| Crystal | Space group | System | Theory | Result |
|---|---|---|---|---|
| In₂Se₆Zn₃ | R3, #146 | for T = 600 K | r²SCAN+rVV10 | phonon thermal conductivity 2.0 W/m-K; lattice thermal conductivity κ_pure of isotopically pure material 2.0 W/m-K; lattice thermal conductivity at a crystallite size of 100 nm 1.3 W/m-K; phononic thermal diffusivity 1.2 mm²/s; CV per unit volume 1.62 MJ/(m³ K); heat-capacity-weighted anharmonic linewidth (% of frequency) 3.4 |
| lutetium nickelate | P2₁/c, #14 | for T = 300 K | r²SCAN+U | Λ_median of heat-carrying phonons 48 nm; median group velocity of heat-carrying phonons 2.7 km/s; thermal-conductivity-weighted median phonon lifetime 14 ps |
| CdMgO₂ | Cm, #8 | - | DFT (r2SCAN) | volume per atom 14 Å³ per atom |
| MnIn2F6 | P-1 | - | r²SCAN+U | pressure dependence ∂νi/∂P of the highest-frequency vibration 2.6 cm-1/GPa; −d ln ω_max/d ln V 0.30; minimum of −∂ln ωi/∂ln V over modes with ωi ≥ 50 cm-1 -1.2; volumetric elastic modulus 54 GPa |